When Hf0.5Zr0.5O2 (polar orthorhombic Pca2₁) doped with Ba on 3.12% of the cation sublattice and charge-balanced by vacancies on 1.56% of O sites ((001) film at 0% biaxial strain, one quasi-random Zr16Hf15BaO63 cell) is calculated with r²SCAN+rVV10, the mean Bader charge of Ba is 1.53 e, the mean Bader charge of Hf is 2.73 e, the mean Bader charge of Zr is 2.68 e and the mean Bader charge of O is -1.35 e.

When an O atom (bonded to 2 In and 1 Zn; 2.86 Å from the defect) at an O vacancy holding two H (charge 0; as two H on metals; the missing O was bonded to 3 In; nearest metals In at 2.0 Å, In at 2.3 Å, In at 2.8 Å, Zn at 3.5 Å and Zn at 3.6 Å) in a-InZnO (In:Zn = 1:5) is calculated with r²SCAN (remark: not checked against measurements; a learned potential made the glass; with the core hole its sign may differ), the initial-state O 1s binding-energy shift (relative to its element's mean in the defect-free film) is -0.25 eV and the initial-state O 1s binding-energy shift (relative to the same atom without the defect) is 0.07 eV.

When an N atom (bonded to 2 C and Mo; N-C 1.46 Å, N-Mo 1.96 Å) of intact adsorbed Mo(NMe2)4 on Ru(0001)-(2×2) with 0.25 ML of O in hcp sites (coverage 0.99 per nm²) is calculated with r²SCAN+rVV10 (remark: partly dissociated, with a bond stretched by over 18%), the height above the adsorbate-free surface's top heavy atom is 2.4 Å.

We ran transition-state theory on HSE06-D3(BJ)//r²SCAN+rVV10 on the etch step (*Si)2(*SiH)Si(OH) + HF(g) + HF(g) → (*Si)(*SiH)SiF(OH) + *SiH + HF(g) (HF breaking the Si-Si back bond, with a second HF as the proton's relay) on Si(100)-(2×1) bearing one H and one OH per dimer, with the OH groups lined up along one side of the row (1.18 nm² cell) (remark: r2SCAN+rVV10 missed its lab check on barriers) and found that its log10 of the rate constant of crossing the barrier in s⁻¹ (from the adsorbed state, 25 °C) is -15.3, its log10 of the rate constant of crossing the barrier in s⁻¹ (from the adsorbed state, 250 °C) is -2.9 and its log10 of the rate constant of crossing the barrier in s⁻¹ (from the adsorbed state, 600 °C) is 3.7.

We ran PBE0-D3(BJ)//ωB97X-D3(BJ) on the gas-phase dissociative electron attachment e⁻ + InCl2(NHtBu) → InCl2⁻ + NHtBu (remark: not checked against measurements) and found that its thermochemical threshold energy at 0 K is -0.63 eV.

We ran scalar-relativistic Hartree-Fock on an isolated pair of neutral Na and Ge atoms (lowest electronic state found, relative to the separate atoms) (remark: not checked against measurements) and found that its interaction energy (0.45 Å apart) is 962.4 eV, its interaction energy (0.5 Å apart) is 709.6 eV, its interaction energy (0.6 Å apart) is 416.8 eV, its interaction energy (0.7 Å apart) is 255.8 eV, its interaction energy (0.8 Å apart) is 152.9 eV and its interaction energy (0.9 Å apart) is 92.40 eV.

We ran ωB97M(2)//PBE0-D3(BJ) on the gas-phase reaction [InMe2(OAc)]2 → 2 InMe2(OAc) (remark: not checked against measurements) and found that its dissociation enthalpy at 298 K is 86.8 kJ/mol.

We ran HSE06 on r²SCAN+rVV10 geometries on rock-salt Al0.75Sc0.25N co-doped with 8.33 at.% Zn and 8.33 at.% Si (cation basis) (stress-free, one quasi-random Al28Sc12Si4Zn4N48 cell) (remark: this method missed its lab check) and found that its calculated band gap (counting any defect levels) is 2.27 eV.